{"compound": "amorphous ternary oxide containing indium and gallium in a mole ratio of 1 to 1", "system": "O atom (bonded to 1 In and 2 Ga; 2.90 Å from the defect) at interstitial H (charge +1; as a hydroxyl; nearest metals In at 2.6 Å, Ga at 2.8 Å, In at 2.8 Å, Ga at 3.0 Å and Ga at 3.0 Å)", "method": "HSE06 on r2SCAN geometries", "remark": "such values missed their lab check; a learned potential made the glass", "C_Q(¹⁷O) [MHz]": 5.99}
{"compound": "amorphous ternary oxide containing indium and gallium in a mole ratio of 1 to 2", "system": "O atom (bonded to 3 Ga at 1.85 to 1.98 Å), defect-free quenched configuration #2", "method": "r2SCAN with semicore states", "remark": "such values missed their lab check; a learned potential made the glass", "C_Q(¹⁷O) [MHz]": 6.56}
{"compound": "amorphous In-Ga-Zn-O (In:Ga:Zn = 1:4:1)", "system": "O atom (bonded to 1 In and 2 Ga; 3.54 Å from the defect) at interstitial H (charge +1; as a hydroxyl; nearest metals Ga at 2.5 Å, Ga at 2.5 Å, Ga at 2.7 Å, Ga at 2.7 Å and Ga at 2.8 Å)", "method": "r2SCAN meta-GGA", "remark": "such values missed their lab check; a learned potential made the glass", "C_Q(¹⁷O) [MHz]": 5.57, "EFG asymmetry parameter η": 0.47}
{"compound": "Ga₂O₃ in the amorphous state", "system": "O atom (bonded to 3 Ga at 1.87 to 1.93 Å) (the higher in coupling of 2 such), defect-free quenched configuration #1", "method": "r2SCAN with semicore states", "remark": "such values missed their lab check; a learned potential made the glass", "C_Q(¹⁷O) [MHz]": 6.72}